Relaxed structures from a DFT study of Cu on Ga's site near the interface of amorphous Al2O3 on amorphous InGa3Zn2O8

They can include metastable forms and reference structures, such as a clean host or a free molecule. Learned potentials proposed many of the starting structures, and made any amorphous part.

A periodic cell (Al104CuGa59In20O316Zn40, charge +2, net moment 2 μB), relaxed in HSE06:
540
Lattice="11 11 0 -11 11 0 0 0 25.3497" pbc="T T T"
O -3.134 9.365 0.206
O 7.854 9.359 0.22
Ga -2.631 14.916 0.202
Ga -2.675 3.934 0.269
O 0.262 9.905 0.266
O 0.292 20.915 0.301
In 2.519 3.88 0.4
In 2.532 14.924 0.383
O 5.601 7.165 0.637
Zn 7.475 11.29 0.624
O -5.396 7.203 0.701
Zn -3.458 11.31 0.686
Zn -7.367 11.658 0.696
Zn 3.555 11.727 0.667
Ga -1.425 9.097 0.916
Ga -5.464 16.22 0.91
Ga -1.422 20.097 0.934
Ga 3.428 7.318 0.951
Ga 5.537 16.263 0.955
Ga 3.44 18.344 1.015
O -2.069 5.507 1.11
O 3.679 5.453 1.104
O -2.065 16.49 1.086
O 3.681 16.475 1.133
In -0.034 6.211 1.215
O 1.513 7.733 1.157
O -5.196 14.179 1.184
O 5.779 14.21 1.197
In -0.041 17.195 1.223
O 1.51 18.716 1.204
O -2.012 2.876 1.625
O -2.01 13.844 1.576
Zn -0.053 13.899 1.646
Zn -0.073 2.896 1.692
O 3.261 10.163 1.732
O 0.323 12.001 1.739
O -8.005 13.294 1.667
O 2.934 13.341 1.669
O 0.362 1.016 1.772
O -7.739 10.153 1.821
Zn -9.572 9.675 1.933
Zn 1.424 9.718 1.875
O 8.99 10.545 2.128
O -2.042 10.556 2.131
O -4.743 11.341 2.154
O 6.285 11.371 2.169
O 0.741 4.519 2.302
O -1.144 7.808 2.314
O -1.133 18.794 2.332
O 0.698 15.518 2.364
Ga -4.971 13.078 2.597
Ga 6.036 13.108 2.605
Zn -2.722 6.43 2.742
O 3.947 7.843 2.688
O -5.013 16.508 2.739
Zn -2.715 17.4 2.707
O -5.021 5.544 2.793
O -7.081 7.824 2.784
O 7.239 8.012 3.022
O -3.768 8.02 3.116
Ga -0.747 11.408 3.132
Ga 10.28 11.388 3.142
Ga 5.615 7.287 3.249
Zn -2.332 3.686 3.302
Zn -2.315 14.606 3.272
Ga -5.401 7.314 3.362
Ga 3.856 9.944 3.426
In 7.293 10.014 3.429
Ga -8.212 12.98 3.436
Ga -7.193 9.917 3.538
In -3.745 10.029 3.458
Ga 2.802 13.059 3.454
O 0.348 9.862 3.575
O 0.349 20.841 3.636
O -6.369 13.495 3.836
O 4.635 13.564 3.843
Zn -6.246 15.526 3.81
O 0.951 6.781 3.851
Ga -0.307 8.107 3.944
O -3.742 13.396 3.943
O 7.252 13.466 3.944
Zn 4.745 15.599 3.887
Ga 1.266 4.878 4.024
O 0.932 17.771 3.971
Ga -0.336 19.09 3.981
O 2.855 11.398 4.136
Ga 1.233 15.861 4.09
Zn 2.811 7.179 4.201
O -8.224 11.364 4.224
O -2.311 16.219 4.231
O -1.015 1.855 4.267
O -2.32 5.274 4.289
O -1.041 12.856 4.305
Zn 2.797 18.17 4.333
O -5.597 9.798 4.414
O 5.423 9.826 4.361
O 1.748 3.007 4.495
O 3.122 5.252 4.583
O 1.735 13.991 4.577
O 3.085 16.235 4.677
O -2.386 10.668 4.931
O 8.596 10.697 4.929
O 2.965 8.945 4.953
O 5.186 7.265 5.078
O -8.039 8.936 5.085
Zn 1.585 10.338 5.076
O -5.866 7.255 5.188
Zn -9.462 10.274 5.218
Ga 8.293 12.539 5.205
Ga -2.73 12.499 5.258
Ga -5.528 13.404 5.534
Ga 5.467 13.485 5.545
O -5.125 15.228 5.542
O -0.94 8.052 5.644
O 5.878 15.292 5.603
O -1.046 19.037 5.652
Zn -0.312 2.965 5.795
O 0.519 4.753 5.751
O 0.492 15.722 5.836
Ga 4.623 8.893 5.892
Zn -0.33 13.936 5.856
Ga -6.355 8.893 6.021
O 6.645 12.217 6.143
In -3.237 15.985 6.085
In -3.217 5.008 6.183
Zn 4.782 5.857 6.248
O -4.37 12.136 6.167
In 2.442 3.834 6.402
Zn 4.784 16.868 6.418
O -2.255 2.916 6.46
O -2.313 13.886 6.534
In 2.423 14.892 6.515
Zn -0.266 6.338 6.565
Zn -0.298 17.361 6.573
In -1.974 9.532 6.669
In 9.128 9.63 6.7
O 0.611 10.339 6.691
O -6.962 13.43 6.704
O 4.039 13.468 6.737
O 0.479 21.239 6.807
O -6.436 10.468 7.05
O 4.557 10.477 6.962
O -3.964 9.119 7.197
O 7.109 9.187 7.223
O 0.976 2.546 7.32
O -1.85 5.786 7.447
Ga 6.329 10.838 7.355
O 0.938 13.491 7.42
O -1.92 16.771 7.38
O 1.242 7.099 7.548
Ga -4.658 10.807 7.513
O 3.604 5.09 7.58
O 4.226 8.074 7.641
O -4.737 16.939 7.568
O 1.155 18.092 7.627
O -4.711 5.998 7.659
Zn 1.585 11.665 7.652
O 3.578 16.131 7.738
O -6.799 8.075 7.844
Ga 0.822 8.816 7.78
Zn -9.541 11.639 7.789
O -2.31 11.237 8.037
O 8.864 11.321 7.995
Ga 0.707 19.767 8.015
Ga -6.622 12.888 8.416
Ga 4.455 12.915 8.433
In 8.054 13.236 8.436
O -0.924 8.989 8.532
In -3.022 13.258 8.519
Zn 2.876 6.731 8.557
In 6.146 7.793 8.636
Ga 3.875 9.779 8.611
Ga -7.16 9.828 8.728
O 6.131 12.15 8.717
O -4.893 12.269 8.739
Zn 2.836 17.757 8.675
In -4.839 7.807 8.792
Ga -5.754 15.847 8.785
O -1.057 19.993 8.81
O 2.073 9.475 8.903
O -7.881 11.707 8.912
O 3.14 11.738 8.853
Ga 5.441 15.825 8.949
O -8.978 9.49 8.986
Ga 0.354 2.869 9.071
O -3.894 3.973 9.07
Zn -2.113 16.089 9.118
Zn -2.264 5.169 9.207
Ga 0.338 13.715 9.189
O 0.307 1.049 9.413
O -3.989 15.149 9.375
O -1.369 3.284 9.493
O -1.39 14.213 9.465
O 5.463 9.642 9.618
O -5.427 9.779 9.558
O -6.612 14.316 9.583
O 4.474 14.289 9.642
O 4.604 6.347 9.726
Ga -1.424 10.855 9.677
Ga 9.77 10.941 9.66
O 0.2 11.861 9.656
O 1.596 4.01 9.802
O 1.595 14.916 9.814
Ga -1.51 7.924 9.948
O -6.084 6.282 9.99
O -3.213 7.279 9.971
O -3.458 18.238 10.092
O -0.896 17.205 10.174
Ga -1.685 18.832 10.17
O -0.915 6.255 10.345
Zn 1.868 11.045 10.281
Zn -9.303 10.906 10.447
Zn 6.37 11.187 10.512
O 8.317 11.911 10.525
O -2.759 11.965 10.53
Zn -4.703 11.28 10.605
O 2.17 17.904 10.633
O 2.161 6.892 10.745
Ga 3.017 3.31 10.816
Ga 3.065 14.335 10.816
O -1.216 9.472 11.022
O -0.122 21.199 11.028
Zn -4.043 16.136 11.112
In 0.737 16.42 11.079
In 0.719 5.389 11.177
O -7.876 9.818 11.299
O 2.883 9.838 11.322
Ga 4.085 6.382 11.528
O -8.58 12.726 11.537
O 2.474 12.73 11.539
In -1.839 2.547 11.609
In -1.799 13.418 11.708
Zn -3.132 6.276 11.767
Ga 4.478 17.318 11.775
O -2.091 19.571 11.832
Ga 2.109 8.35 11.932
O -0.008 14.475 11.94
Ga 2.333 19.302 11.866
O 0.009 3.48 11.982
O 3.46 4.641 12.029
Cu 7.14 7.793 11.983
O 3.581 15.628 12.039
O 5.884 6.364 12.088
O 5.419 11.834 12.122
O -5.637 12.107 12.096
O -2.725 15.259 12.136
O -2.766 4.391 12.171
O -4.886 6.854 12.443
Zn -7.319 11.227 12.474
Zn 3.668 11.153 12.468
Ga -0.694 20.541 12.607
O -0.694 1.172 12.925
Ga 1.111 1.566 12.858
O 3.453 7.54 12.923
Ga -1.171 9.108 12.877
O -0.63 12.004 12.876
Ga 1.14 12.495 12.86
O -2.493 7.822 12.989
O 0.593 8.298 13.05
O 3.557 18.431 12.989
O 0.801 19.364 12.991
O 0.665 16.607 13.182
O 0.441 5.606 13.275
Ga 6.164 12.838 13.419
O -9.019 11.06 13.545
Ga -4.752 12.88 13.47
Ga -4.254 8.218 13.558
O 2.051 11.043 13.578
O 7.991 13.028 13.644
Al 0.104 15.021 13.631
Al 0 3.982 13.7
Zn 4.394 4.533 13.705
O 6.532 8.754 13.701
O -2.899 13.027 13.677
O 5.98 14.625 13.692
O -4.435 10.014 13.799
O 6.806 10.024 13.818
O -4.861 14.7 13.776
Zn 4.104 15.133 13.786
Al -3.18 4.039 13.851
Al -3.066 15.115 13.851
O 1.334 13.843 14.065
O 1.27 2.839 14.157
Al 0.793 18.019 14.155
Al 0.638 6.983 14.272
O 9.738 10.054 14.287
O -1.258 9.984 14.489
O -1.494 3.908 14.633
Ga -1.525 11.894 14.632
Ga 9.401 11.963 14.592
O -1.381 15.027 14.592
Al 3.609 7.477 14.716
O -3.479 5.562 14.81
O 4.788 6.193 14.767
Al -7.223 7.475 14.831
O -3.376 16.716 14.763
O 4.236 16.679 15.04
O 2.13 6.544 15.116
O -5.2 7.586 15.111
O 3.452 9.235 15.107
O -7.602 9.267 15.113
O 5.508 12.293 15.146
O -0.639 18.258 15.12
Al 2.102 10.446 15.213
Al -8.917 10.477 15.192
O -5.445 12.39 15.155
O 2.112 17.745 15.237
Al -4.516 10.829 15.334
O 3.539 3.756 15.385
O -0.636 7.222 15.422
Al 6.487 10.871 15.491
O 3.32 14.409 15.52
Al -5.093 5.769 15.643
Al -0.906 19.989 15.65
Al -4.897 16.737 15.727
Al -2.24 6.468 15.796
Al 1.515 13.498 15.848
Al -2.122 17.502 15.774
Al 1.234 2.385 15.905
Al 2.352 4.972 15.933
O -2.908 11.304 15.934
O -0.383 12.877 15.895
Al 2.58 16.114 15.899
O -0.522 1.83 15.96
Al -1.002 8.957 15.996
O 0.759 9.593 16.046
O 8.098 11.31 15.976
O -8.672 12.02 16.029
O 0.75 4.186 16.132
O -2.701 8.193 16.116
O 2.365 11.955 16.061
Al -6.159 13.783 16.14
O 0.887 15.258 16.115
O 0.687 20.682 16.061
Al 4.809 13.683 16.202
O -2.474 19.284 16.163
O 5.848 9.53 16.4
Al -1.013 14.561 16.384
Al -1.185 3.53 16.451
O -5.238 9.786 16.53
O 5.859 15.095 16.488
O -5.018 15.166 16.57
Al -4.38 8.2 16.755
Al 4.146 9.199 16.786
Al -6.898 9.332 16.764
O 4.017 7.506 16.948
O -2.742 13.774 16.947
O -1.948 16.146 16.932
O -1.982 5.129 16.962
O -6.871 7.621 17.021
Al 7.036 8.399 17.021
O 8.125 13.812 17.015
O -4.199 17.633 17.109
O -4.243 6.345 17.186
Al -3.644 4.374 17.403
Al -3.487 15.234 17.449
Al -2.923 12.128 17.488
O 2.607 5.239 17.632
O -8.086 10.223 17.576
O 2.987 10.151 17.578
Al 8.055 12.158 17.575
O -6.615 13.024 17.637
O 2.74 16.287 17.632
O 4.421 12.908 17.686
O 1.582 2.517 17.821
Al 1.233 9.581 17.782
O 1.656 13.52 17.811
Al 1.16 20.616 17.837
Al -8.235 12.043 17.92
Al 2.785 11.991 17.927
O -0.721 9.087 18.089
Al 2.911 6.898 18.153
O -0.579 14.458 18.231
Al 2.977 17.958 18.172
O 1.534 18.944 18.219
O -0.641 3.429 18.279
Al 1.198 4.293 18.346
O 1.478 7.913 18.252
O 6.605 11.495 18.336
O -4.379 11.6 18.326
Al 1.31 15.328 18.276
O -0.616 20.117 18.365
O -4.086 8.512 18.482
O -1.511 11.783 18.48
O 9.468 11.791 18.546
Al 0.045 12.786 18.544
Al -0.002 1.779 18.636
O 0.171 5.712 18.587
O -9.993 11.219 18.642
O 1.014 11.174 18.576
O 0.261 16.738 18.577
O 7.144 8.578 18.704
Al -1.476 5.046 18.983
Al -3.685 6.815 18.957
Al -0.179 7.407 18.974
Al -1.352 16.057 18.985
Al -3.594 17.782 19.028
Al -0.098 18.446 19.008
O -3.416 4.75 19.114
O -1.939 6.851 19.093
O -3.397 15.814 19.084
O -1.858 17.825 19.098
Al 5.244 12.489 19.238
Al -5.764 12.551 19.177
Al -1.431 10.223 19.338
Al -4.54 10.032 19.417
Al 9.581 10.259 19.471
O -6.213 9.344 19.622
O 4.77 9.305 19.554
O -7.475 11.931 19.631
Al 6.481 9.977 19.69
O 3.474 11.883 19.661
O 3.561 6.748 19.763
O 3.559 17.794 19.804
O 1.94 4.237 20.079
O -4.958 6.406 20.117
O 6.057 6.431 20.112
O -4.921 13.902 20.104
O 1.971 15.249 20.056
O -2.929 10.086 20.207
O 6.091 13.826 20.175
O 0.562 1.883 20.324
O 0.576 12.87 20.255
O 8.109 10.299 20.378
Al -9.904 11.14 20.538
Al 1.091 11.127 20.472
Al 6.224 15.642 20.545
Al -6.013 7.822 20.632
Al 4.97 7.814 20.587
O -8.788 9.746 20.615
O 2.182 9.7 20.573
O -5.194 11.453 20.609
Al -4.802 15.678 20.551
O -1.125 4.716 20.699
O 0.257 7.457 20.696
Al 3.862 10.422 20.668
Al -7.113 10.474 20.671
O 5.734 11.41 20.656
O -1.105 15.694 20.703
O 0.324 18.461 20.722
Al 3.018 5.466 20.817
O -0.452 10.288 20.761
Al 3.037 16.477 20.828
O -0.433 21.334 20.883
Al 1.406 14.03 21.224
Al 1.411 3.026 21.276
O 4.451 4.568 21.37
O 6.384 8.761 21.369
O 4.462 15.56 21.375
Al 1.807 8.135 21.53
O -4.651 8.625 21.533
Al -4.332 12.795 21.465
Al 0.142 5.798 21.568
Al 6.697 12.705 21.573
Al 0.18 16.804 21.588
Al 1.837 19.149 21.571
O 3.703 8.215 21.849
O 1.906 6.25 21.93
O -7.307 8.215 21.897
Al -3.282 9.571 21.871
O -2.657 13.335 21.948
O -3.733 4.88 22.047
Al 7.726 9.676 21.989
O 8.362 13.38 21.979
O -3.72 15.867 22.015
O 1.937 17.233 21.971
Al -2.061 4.224 22.127
Al -2.049 15.177 22.131
O 2.769 13.427 22.239
O -9.866 11.411 22.331
O 1.092 11.371 22.263
O -8.21 13.444 22.267
O 0.524 3.992 22.412
O 0.536 14.983 22.395
O -6.976 10.942 22.474
O 3.967 10.906 22.49
Al -0.284 10.16 22.581
Al 4.217 14.358 22.648
O -1.807 9.028 22.698
Al -6.767 14.376 22.662
Al -0.263 21.22 22.672
O -1.134 5.955 22.838
O -3.792 11.1 22.824
O 7.101 11.159 22.84
O -5.278 13.448 22.826
O -1.092 17.042 22.802
O -1.808 20.107 22.804
O 5.707 13.447 22.865
O 0.903 8.81 23.028
Al 2.549 11.813 23.034
Al -8.392 11.824 23.077
O 0.913 19.835 23.072
O 5.117 6.418 23.314
Al -4.366 5.777 23.439
O -5.934 6.395 23.417
Al -2.466 12.362 23.445
Al -4.327 16.767 23.424
Al -1.676 7.453 23.547
Al -6.716 7.916 23.499
Al 4.292 7.912 23.457
Al -5.517 10.806 23.503
Al 5.431 10.83 23.519
Al 8.752 12.727 23.589
Al -1.643 18.488 23.559
O -1.662 3.601 23.948
O -0.976 11.467 23.854
O 10.078 11.576 23.943
O -1.68 14.75 23.912
O -3.354 7.119 24.014
O -3.335 18.129 23.985
Al 0.105 3.988 24.08
O -5.523 9.146 24.114
O 5.495 9.135 24.062
Al 0.083 14.974 24.058
O -6.874 14.49 24.415
O 4.098 14.481 24.408
O 2.967 8.02 24.607
O -8.027 8.051 24.67
O -8.81 11.564 24.73
O 2.131 11.564 24.689
O -4.302 4.609 24.831
Al 1.126 8.397 24.771
O -3.412 12.908 24.847
Al -5.223 13.584 24.754
Al 5.751 13.596 24.767
O -4.304 15.583 24.799
Al 1.141 19.411 24.811
O -5.815 11.858 24.884
O 5.167 11.861 24.925
O 7.571 12.961 24.898
O 0.972 5.187 24.996
O -0.661 7.712 24.977
Al -4.346 8.199 25.049
Al 6.66 8.19 25.026
O 0.961 16.152 25.012
O -0.654 18.726 25.013
O 0.619 2.633 25.1
O 0.541 13.599 25.062
Al 0.422 11.762 25.214
Al 0.49 0.776 25.269
